MoAlB MAB phase (Cmcm), (010) surface by PET-MAD => transition-state energy E_TS for dissociative adsorption of H2 (ML force field for both relaxation and energies) 0.27 eV, H2 dissociation final-state energy E_FS (adjacent fragments, ML potential energies and geometries) -0.79 eV
ZnAu2I4 (I41/a) by r2SCAN with spin-orbit coupling => r²SCAN spin-splitting energy ΔE at the VBM 0.000 meV, α_R (VBM, r2SCAN) 0.00 eV Å, CB-edge spin splitting Δ_c from r2SCAN 0.000 meV, α_R (CBM, r2SCAN) 0.00 eV Å, r2SCAN VBM valley splitting 0.000 meV
−1% strained H–Si(O)(O)–CH2–Si–F dimer structure by DFT-PBE => strain and steric energy 0.73 eV per dimer, ionisation potential 4.42 eV
HgCd2F6 (Immm) by r2SCAN+rVV10 => energy separation to the next band at the valence band maximum 0.18 eV, smallest vertical gap to the next band up among states near the conduction band edge 4.13 eV, minimum energy spacing between the highest and second-highest valence bands near the band edge 0.07 eV, abs(E_c↑ − E_c↓) 0.00 eV, absolute VBM offset between spin channels 0.00 eV
LaPtGe3 (I4mm) by DFT-r2SCAN => magnetic moment 0.00 μB/atom
Ga4AsP3 region 1 µm thick with a doping level of 1 × 10¹⁵ cm⁻³ by VASP (mBJ) => breakdown voltage V_B 51.6 V, E(α_p = 10⁴ cm⁻¹) 0.496 MV/cm
lanthanum oxyhydroxide (LaO(OH)) (Pnma) by r2SCAN+rVV10 => E_form -2.79 eV per atom
Ti2SnN (P63/mmc) by DFT-r2SCAN => mass per unit volume 6.54 g/cm^3, E_coh per atom 5.51 eV per atom, electronic density of states at the Fermi level N(E_F) 0.717 per eV per atom
Ba2CuS (P-3m1) by DFT-PBE => magnetic moment 0.00 μB/atom
AuIn (Cmcm) by r2SCAN+rVV10 => mean atomic volume 20.6 Å3/atom
Er5Pt3 (P63/mcm), compare: mixture by PBEsol against the same mixture => PBEsol energy relative to the mixture of competing phases 21 meV/atom
magnesium boron nitride (Mg3BN3) (P4/mmm) by DFT-r2SCAN => theoretical band-gap energy 0.67 eV
(100)-oriented GaAlTe5 surface (I-4), against: TiO2 by r2SCAN+rVV10 => depth of the valence band maximum below the vacuum level in semilocal DFT 5.88 eV, electron affinity at the semilocal level 4.42 eV
Na2ZnS2 (Ibam) by r2SCAN+rVV10 => magnetic moment 0.00 μB/atom
SnS doped with sodium (10^20.4 cm⁻³) and antimony (10^20.5 cm⁻³) and annealed at 275 °C following growth at 700 °C in 10^−2.5 bar of hydrogen with anion share 1 by HSE (33% exact exchange) defect energies in mass action (remark: hydrogen from H2 or its compound with the anion, whichever gives it the lower chemical potential) => log₁₀ of the valence-band hole concentration in cm⁻³ 19.67, common logarithm of the solubility per cubic centimeter 20.60, thermodynamic supersaturation -0.0684 eV
Si: silicon with 1 B added and 3 Si removed, in charge state −2, structure a3fa1b by our DFT code (PBEsol) => E − E_initial 0.71 eV
cation-first junction between InAs and underlying GaInAs2 held at +0.25% strain by VASP (LAK) (remark: positive if it keeps its carrier in the second material) => VBO -0.110 eV, conduction band edge discontinuity at the interface -0.0436 eV
S in Al30Ga16B2N48 at −1% strain by HSE (32% exact exchange) => excess energy over the unstrained binary constituents 99 meV per cation
SbO(AsO4) (Pnma) by DFT-HSE06 => theoretical smallest direct gap 3.41 eV
Ac2AgAu (Fm-3m) by DFT-PBE => theoretical band-gap energy 0.00 eV
LaY2Ni9 (R-3m) by DFT-r2SCAN => maximum on-site magnetic moment 0.30 μB, net magnetization 0.11 T, absolute spin polarisation at the Fermi level 39 %, magnetic energy difference ΔE = E_other − E_FM (lowest-energy other order) 6 meV per magnetic atom
potassium orthovanadate (K3VO4) (Pnma) by DFT-r2SCAN => magnetic moment 0.00 μB/atom
LaPtGe (I41md) by DFT-r2SCAN => E_form -1.21 eV per atom
LaMgAlS4 (I222) by DFT-r2SCAN => mean atomic volume 22.9 Å3/atom
Zr3Nb2Ga3B (P63/mcm), (11-20) surface by DFT-r2SCAN => surface energy γ 1.95 J/m²
(111)-oriented YNiIr2B2 surface (Cmmm), no spin by DFT-r2SCAN => surface energy γ 1.99 J/m²
(0001)-oriented CaY2Cu3Si3 surface (P-6m2) by DFT-r2SCAN => electron work function 1.79 eV
TiNb2SnH2 (Ama2) by r2SCAN+rVV10 => magnetic moment 0.00 μB/atom
Mg2ThN2 (P-3m1) by DFT-r2SCAN => mean atomic volume 13.9 Å3/atom
LaPtP (P63/mmc) by DFT-r2SCAN => mass per unit volume 9.53 g/cm^3, E_hull (compound itself excluded from the hull) -91 meV/atom, E_coh per atom 5.88 eV per atom, electronic density of states at the Fermi level N(E_F) 0.28 per eV per atom
(0001)-oriented Li3Ca3Cu2P2 surface (R3m) by RPBE => RPBE energy barrier for dissociative chemisorption of N2(g) 1.93 eV, ΔE‡(N2* dissociation, RPBE) 2.04 eV, N2 dissociation TS energy (RPBE) 1.93 eV, RPBE E_ads(N2, molecular) -0.12 eV, E_ads(dissociated N2, adjacent fragments, RPBE) 0.53 eV
Na4BaO3 (C2/m) by DFT-PBEsol => magnetic moment 0.00 μB/atom